Computed values

According to r²SCAN+D3(BJ), C$_2$H$_6$Br$_5$SeTa [#36] has a ΔE$_f$ of -0.63 eV per atom.